DFT results

- single antimony adatom on suspended monolayer WS₂ (1H polytype) without defects: r2SCAN+rVV10 (remark: not checked against measurements; assumes that the spin changes freely) permeation barrier across the sheet, referenced to the landing site 8.04 eV
- YAl3N4 (space group Cm), Ti on Y's site, an ordered alloy, with the pure elements as reservoirs: r2SCAN with HSE06 band edges (remark: not checked against measurements) E_form (EF at midgap) -1.98 eV, most stable charge state with the Fermi level at midgap 1 e
- RP Ba₃Hf₂O₇, (001) film at +2% biaxial strain, space group Cmcm, the ideal Ruddlesden-Popper cell's axes a ≤ b, single domain at 0 K and fixed strain: DFT (PBEsol) (remark: not checked against measurements; functionals give different space groups) minimum principal static relative permittivity 20.8, median eigenvalue of the static permittivity tensor εs 62.9, max. principal static k-value 81.8
- gas-phase dissociation ZrF(NMe2) → ZrF + NMe2: PBE0-D3(BJ)//ωB97X-D3(BJ) (remark: not checked against measurements; a ground state's spin is unsure) bond dissociation energy (BDE) at 0 K 3.99 eV
- gaseous Ti(CH2SiMe3)Cl2, name: dichloro(trimethylsilylmethyl)titanium: ωB97M-V//ωB97X-D3(BJ) (remark: not checked against measurements) AEA 1.77 eV
- Cl₂ adsorption complex on hydroxylated wz-ZnO(101̄0) (3.0 terminal OH/nm², 3.0 bridging OH/nm², 3.0 H₂O/nm²), coverage 0.75 per nm², intact: RPBE-D3//r2SCAN+rVV10 (remark: not checked against measurements) adsorption energy E_ads (negative = exothermic) -0.29 eV
- polar orthorhombic (Pca21) Hf0.5Zr0.5O2 with Y on 6.25% of the cation sites and compensating vacancies on 1.56% of the O sites, (001) film at -3% biaxial strain, one quasi-random Hf15Zr15Y2O63 cell, single domain, axis 1 the long one and 3 along the polarization as counted from fluorite: DFT-LDA (remark: not checked against measurements; functionals disagree widely) piezoelectric modulus e33 -0.79 C m⁻²
- oxygen vacancy (V_O) in amorphous indium gallium oxide with In:Ga = 3:1, mean over sites, Fermi level at the conduction band minimum, against ½O2: HSE06 hybrid DFT (remark: a learned potential made the glass; not checked against measurements) E^f (q = +2) 2.57 eV
- the reaction SiHBr2* → SiBr2* + H* on Si-terminated TiSi(210) (axes b < c < a): rev-vdW-DF2 TS Si···H distance (bond cleavage) 1.98 Å, abs(ν_imag) at the TS, rigid slab 722 cm⁻¹, net Bader charge on the adsorbate in the activated complex -0.73 e, ZPE difference between transition state and initial state -0.08 eV
- NiCl₂ adsorbate on the Al/Ni-terminated NiAl(110) facet: optB88-vdW//rev-vdW-DF2 (remark: the same calculation in rev-vdW-DF2 missed its lab check on binding energies) harmonic ΔG_ads at 200 °C, 10 Pa -1.82 eV, harmonic ΔG_ads at 300 °C, 10 Pa -1.57 eV, harmonic ΔG_ads at 400 °C, 10 Pa -1.32 eV
- gaseous Cl2⁻, doublet, anion of: chlorine: ωB97X-D3(BJ) zero-point vibrational energy (ZPVE) 0.016 eV, ω_harm 254 cm⁻¹
- adsorbed CH₃CH(C)NCHC on Ni(111): optB88-vdW//rev-vdW-DF2 (remark: the same calculation in rev-vdW-DF2 missed its lab check) formation energy taking CH₄(g), NH₃(g) and H₂(g) as reference states 5.72 eV
- Si (space group #227), Si PKA, bonded to 4 Si, 144-atom cell at 0 K, kicked about 3° off [221], 19° from pointing at a bonded neighbour, on a line that passes 0.8 Å from the Si atom 2.2 Å ahead, one trajectory after a recoil of 15.7 eV: r2SCAN molecular dynamics instantaneous KE of the primary recoil (t = 3.27 fs) 14.71 eV, instantaneous KE of the primary recoil (t = 5.54 fs) 12.50 eV, instantaneous KE of the primary recoil (t = 8.06 fs) 8.68 eV, instantaneous KE of the primary recoil (t = 11.22 fs) 4.37 eV, instantaneous KE of the primary recoil (t = 16.68 fs) 2.86 eV, instantaneous KE of the primary recoil (t = 24.25 fs) 2.58 eV
- La₂H₅ (space group #141), r2SCAN structure: LAK ballistic conductance per unit area across the (001) plane 0.226 ×10¹⁵ S/m², ballistic conductance per unit area across the (100) plane 0.152 ×10¹⁵ S/m², ballistic conductance per unit area across the (110) plane 0.142 ×10¹⁵ S/m², ballistic conductance per unit area across the (101) plane 0.181 ×10¹⁵ S/m², ballistic conductance per unit area across the (111) plane 0.165 ×10¹⁵ S/m²
- wurtzite AlN with Sc on 25% of the cation sites, with the dopants confined to every second basal plane, stress-free, Al36Sc12N48 cell, uniform polarization reversal through the layered hexagonal structure: DFT-LDA (remark: the same calculation in r2SCAN+rVV10 missed its lab check; real films switch at far lower fields) intrinsic Ec from the steepest slope of the path (forward) 16.1 MV/cm, intrinsic coercive field for backward switching, from the steepest slope of the energy path 16.0 MV/cm
- the reaction SiH2I2* → SiH2I* + I* on Si-terminated tetragonal MoSi2(112): RPBE//rev-vdW-DF2 ETS − E(gas-phase reactant) 0.36 eV
- tetragonal (P42/nmc) ZrO2 with Y on 6.25% of the cation sites and Nb on 6.25% of the cation sites, stress-free, one quasi-random Zr28Y2Nb2O64 cell: HSE06 hybrid DFT (remark: not checked against measurements) mean electronic dielectric constant 4.73
- dissociative electron capture by gaseous AlCl(SH) to give Al(SH)⁻ and atomic chlorine: r2SCAN-D4//ωB97X-D3(BJ) (remark: not checked against measurements) thermochemical threshold at 0 K 3.14 eV
- an O vacancy with added 2 H near the interface of SiO2 on the polar faces of 4H-SiC, 0.9 Å into the amorphous SiO2 from interface 1, the Si face, (0001), of 4H-SiC against SiO2: r2SCAN meta-GGA (remark: one site in one model; not checked against measurements) passivation energy E_pass vs. H₂ molecules at EF = Ev + Eg/2 of 4H-SiC (exothermic if negative) -0.07 eV
- pristine RuAl(110), surface Ru atom (bonded to 6 Al and 4 Ru, and to Cl and Mo of the adsorbate; 0.3 Å above the adsorbate-free surface's top heavy atom) beside reacted MoO2Cl2 (split into Cl2MoO (on Al and Ru) and O (on Al and Ru)), coverage 1.00 per nm²: r2SCAN+rVV10 (remark: other products may be lower) minimum Ru–Al bond length 2.57 Å, maximum bond distance r_max(Ru–Al) 2.81 Å, min. Ru-Ru bond distance 2.91 Å, upper end of the Ru–Ru bond-length range 3.17 Å, Ru–Cl bond length to the adsorbate 2.42 Å, Ru–Mo bond length to the adsorbate 2.75 Å
- the reactant complex of the gas-phase abstraction Ir(acac)(CO)2 + OH → Ir(CH3C(O)CHC(CH2)O)(CO)2 + H2O, doublet; acac: acetylacetonate: ωB97X-D3(BJ) scissile C–H bond distance 1.10 Å, C-H Mayer bond order (bond broken by the reaction) 0.95, O-H bond distance (bond that forms during the reaction) 4.20 Å, O–H Mayer BO (bond made in the reaction) 0.00
- wurtzite GaN with Ca on 16.7% of the cation sites and Ti on 16.7% of the cation sites, (0001) film at -2% biaxial strain, one quasi-random Ga32Ca8Ti8N48 cell: r2SCAN meta-GGA (remark: not checked against measurements) clamped static relative permittivity perpendicular to the c axis 11.31, εzz (static, z ∥ c) at constant strain 13.43
- zinc-blende SiGe, Si vacancy defect neighboring H in an interstitial position, an ordered alloy, in its lowest form at each charge: DD-r2SCAN (remark: not checked against measurements) lowest eigenvalue of the elastic dipole tensor in charge state 0 (positive for lattice expansion) -12.9 eV, intermediate eigenvalue of the elastic dipole tensor in charge state 0 (positive for lattice expansion) -0.7 eV, largest principal value of the elastic dipole tensor in charge state 0 (positive for lattice expansion) 4.3 eV
- monoclinic (P21/c) HfO2 with Y on 12.5% of the cation sites, Ge on 6.25% of the cation sites and compensating vacancies on 3.12% of the O sites, stress-free, one quasi-random Hf26Y4Ge2O62 cell: r2SCAN+rVV10 mean Bader charge on Y atoms 2.24 e, mean Bader charge on Hf atoms 2.71 e, mean Bader charge on Ge atoms 2.50 e, mean Bader charge on O atoms -1.36 e
- hydroxylated α-Al2O3(0001), with 15.3 bridging OH per nm², reaction O-H* + O-AlMe2* → (O)2AlMe* + CH4 (later ligand exchange; following O-H* + AlMe3 → O-AlMe2* + CH4; the grafted Al is bonded to one O and one OH of the surface), 1.37 nm² cell: ωB97M-V//r2SCAN+rVV10 (remark: not checked against measurements) energy of reaction to the separated products -1.01 eV, energy change of reaction up to the adsorbed products -1.20 eV, desorption energy of the gaseous product 0.19 eV
- an isolated pair of neutral Ir and Bi atoms, lowest electronic state found, classical scattering by the repulsive part of the potential, by centre-of-mass energy: scalar-relativistic CCSD(T) (remark: not checked against measurements) momentum-transfer cross section at 100 eV 6.14 Å², momentum-transfer cross section at 300 eV 4.11 Å²
- the gas-phase ion-pair formation e⁻ + SnBr → Sn⁺ + Br⁻ + e⁻: ωB97M-V//ωB97X-D3(BJ) (remark: not checked against measurements) thermochemical threshold at 0 K 7.09 eV
- amorphous In-Zn oxide (In:Zn = 1:2), O atom (bonded to 1 In and 3 Zn; 2.83 Å from the defect) at an O vacancy holding one H (charge +1; as H on metal; the missing O was bonded to 2 In and 2 Zn; nearest metals Zn at 2.0 Å, Zn at 2.1 Å, In at 2.1 Å, In at 2.4 Å and Zn at 3.4 Å): HSE06 on r2SCAN geometries (remark: such values missed their lab check; a learned potential made the glass) electric quadrupole coupling constant C_Q of the O-17 nucleus -4.42 MHz
- amorphous mixed oxide of indium, gallium and zinc in the atomic proportions 1:2:1, O atom (bonded to 2 In, 1 Ga and 1 Zn; 3.93 Å from the defect) at interstitial H (charge -1; as a hydroxyl; nearest metals Ga at 2.4 Å, In at 2.5 Å, Ga at 2.8 Å, Ga at 2.9 Å and In at 3.0 Å): r2SCAN meta-GGA (remark: not checked against measurements; a learned potential made the glass; it may ionize in a larger cell; metals trap two of the electrons, and in HSE06 such forms are almost never as stable as charge +1; includes a lasting rearrangement of the glass; without the cell's charged background, about 0.2 eV higher per unit of positive charge; with the core hole its sign may differ) initial-state O 1s core-level binding energy shift relative to the O average in the defect-free film 0.10 eV, initial-state chemical shift of the O 1s XPS binding energy from the same atom's defect-free value -0.04 eV
- low-density a-InGaZnO₄ (ρ = 5.53 g/cm³), O atom (bonded to 1 In, 1 Ga and 1 Zn; 2.77 Å from the defect) at interstitial H (charge -1; as H on metal; nearest metals In at 1.7 Å, Ga at 2.9 Å, In at 2.9 Å, Ga at 3.4 Å and Ga at 3.5 Å): r2SCAN meta-GGA (remark: not checked against measurements; a learned potential made the glass; usually not the lowest form at this charge; includes a lasting rearrangement of the glass; without the cell's charged background, about 0.2 eV higher per unit of positive charge; with the core hole its sign may differ) initial-state O 1s core-level binding energy shift relative to the O average in the defect-free film -0.05 eV, initial-state chemical shift of the O 1s XPS binding energy from the same atom's defect-free value -0.17 eV
- beta-Si3N4 (space group P63/m), As on Si's site, charge 0, spin 1/2, about Cs symmetry, nucleus: Si with 4 N at 1.68 to 1.73 Å, 3.02 Å from the atom with the most spin, mean of 2 alike: HSE06 hybrid DFT (remark: this charge is never the stable one; the isotropic part lacks core polarization) Si-29 contact hyperfine constant -18.8 MHz, anisotropic part b of the silicon-29 hyperfine interaction (where A∥ = a + 2b) -3.33 MHz
- bare cobalt(0001), reaction MoF6 → MoF5* + F*, 0.84 nm² cell: r2SCAN+rVV10 Mo–F separation at the saddle point for the bond that breaks 2.58 Å, lower bound on the imaginary frequency of the transition state 81 cm⁻¹, ZPE correction to the transition-state energy, relative to the separated reactants -0.04 eV